Q: What does r²SCAN molecular dynamics give for one impact of a neutral 25 eV Ar atom on restructured amorphous Si<sub>3</sub>N<sub>4</sub> with fluorine and NH (incident along the normal, on a line that passes 0.33 Å from H 1.0 Å below the top and 0.78 Å from N 1.8 Å below the top, slab at 0 K) (remark: not checked against measurements; one trajectory, not a mean; a learned potential made the glass)?
A: The angle between the outgoing direction of the reflected Ar and the surface normal is 4 ° and the change in flight direction of the Ar projectile on reflection is 176 °.